Simulation summary

Sc2PdCu [P4/mmm], (110) surface, 6.9 Å film by PBEsol → E<sub>surf</sub> 1.41 J/m2
Hf<sub>3</sub>Zn<sub>2</sub> [P4/mmm, No. 123], (110) surface, 4.6 Å film by PBEsol → E<sub>surf</sub> 1.92 J/m2
Mg5Pt2 [C2/c], (001) surface, 7.5 Å film by HISS (remark: doubtful: it includes the strain energy of another functional's geometry) → E<sub>surf</sub> 1.28 J/m2
Ga<sub>3</sub>Al<sub>2</sub>N<sub>2</sub>As<sub>3</sub> [R3m, No. 160], (11-20) surface, 3.7 Å film by PBEsol → E<sub>surf</sub> 0.19 J/m2
Bi<sub>2</sub>OSF<sub>2</sub> [Pmc2<sub>1</sub>, No. 26], (110) surface, 3.4 Å film by PBEsol → E<sub>surf</sub> 0.34 J/m2
YPdGe2 [P21/m], (010) surface, 8.5 Å film by HSE06 (remark: doubtful: it includes the strain energy of another functional's geometry) → E<sub>surf</sub> 0.92 J/m2
Ti<sub>3</sub>Cu<sub>2</sub>Ga [P4/mmm, No. 123], (110) surface, 3.9 Å film by PET-OMat-S (machine-learned potential) → E<sub>surf</sub> 1.58 J/m2
Ca<sub>2</sub>ZrO<sub>4</sub> [Pbam, No. 55], (100) surface, 8.5 Å film by r²SCAN+D3(BJ)-ATM → E<sub>surf</sub> 1.69 J/m2